Simulation summary

[r2SCAN meta-GGA] YMgSi3 [Cmcm]: unscreened plasma energy of free electrons = 4.51 eV, least unscreened plasma energy over polarisations = 4.04 eV, lowest plasmon = 15.74 eV, plasmonic quality −ε1/ε2 at 633 nm = 0.41, sunlight absorbed by an opaque piece = 37 %, daylight through a 10 nm film = 26 %
[r2SCAN meta-GGA] Sc2IrPd [P4/mmm]: unscreened plasma energy of free electrons = 5.86 eV, least unscreened plasma energy over polarisations = 4.90 eV, lowest plasmon = 11.42 eV, plasmonic quality −ε1/ε2 at 633 nm = 0.33, sunlight absorbed by an opaque piece = 40 %, daylight through a 10 nm film = 42 %
[r2SCAN meta-GGA] tetragonal TiNbPd₁₄ [P4/mmm]: unscreened plasma energy of free electrons = 4.16 eV, least unscreened plasma energy over polarisations = 3.41 eV, lowest plasmon = 8.41 eV, plasmonic quality −ε1/ε2 at 633 nm = 0.29, sunlight absorbed by an opaque piece = 34 %, daylight through a 10 nm film = 14 %
[r2SCAN meta-GGA] orthorhombic Ti₂RhIr [Cmmm]: unscreened plasma energy of free electrons = 5.60 eV, least unscreened plasma energy over polarisations = 5.14 eV, lowest plasmon = 12.80 eV, sunlight absorbed by an opaque piece = 42 %, daylight through a 10 nm film = 19 %, width of hyperbolic range = 0.00 eV
[r2SCAN meta-GGA] rhombohedral Ba₂Pd₂Au₁₅ [R3̄m]: unscreened plasma energy of free electrons = 4.59 eV, least unscreened plasma energy over polarisations = 4.21 eV, plasmonic quality −ε1/ε2 at 633 nm = 0.42, sunlight absorbed by an opaque piece = 37 %, daylight through a 10 nm film = 33 %, width of hyperbolic range = 0.00 eV
[r2SCAN meta-GGA] ZnF3 [Pm-3m]: unscreened plasma energy of free electrons = 3.49 eV, lowest plasmon = 3.46 eV, width of clear window above plasmon = 11.05 eV, plasmonic quality −ε1/ε2 at 633 nm = 2.0, sunlight absorbed by an opaque piece = 25 %, daylight through a 10 nm film = 85 %
[r2SCAN meta-GGA] tetragonal CuAuZn [I4mm]: unscreened plasma energy of free electrons = 9.03 eV, plasmonic quality −ε1/ε2 at 633 nm = 3.0, sunlight absorbed by an opaque piece = 19 %, daylight through a 10 nm film = 48 %, width of hyperbolic range = 0.00 eV, mean interband ε2 from 800 to 2500 nm = 14
[r2SCAN meta-GGA] Y5Ir2Ag [I4/mcm]: unscreened plasma energy of free electrons = 2.22 eV, least unscreened plasma energy over polarisations = 2.02 eV, lowest plasmon = 12.24 eV, plasmonic quality −ε1/ε2 at 633 nm = 0.33, sunlight absorbed by an opaque piece = 40 %, daylight through a 10 nm film = 29 %